At the DFT-LDA level, ordered Hg$_{0.4}$Zn$_{0.6}$Se$_{0.8}$Te$_{0.2}$ [R3m] (remark: doubtful: it includes the strain energy of another functional's geometry) shows a formation energy from the elements of -0.4 eV per atom.
At the DFT (r2SCAN) level, ordered Sc$_2$Hf$_{2.5}$Zr$_{0.5}$Co$_2$ [P1] shows a formation energy from the elements of -0.2 eV per atom.